DFT results

Calculations on a surface O atom (bonded to H and Si, and to Hf of the adsorbate; donating an H bond to Cl; level with the adsorbate-free surface's top heavy atom; one of 2 alike) beside the adsorbed product of the step O-H* + HfCl4 → O-HfCl3* + HCl on α-quartz SiO2(10-10) with 7.6 vicinal silanols per nm² (surface coverage 0.76 nm⁻²) with r2SCAN+rVV10 (remark: the product may have lower forms) yield a bonded O–H distance of 0.97 Å, a bonded O–Si distance of 1.64 Å, an oxygen–hafnium bond distance to the adsorbate of 2.55 Å and a H-bond distance between its own H and the accepting Cl atom of 2.28 Å.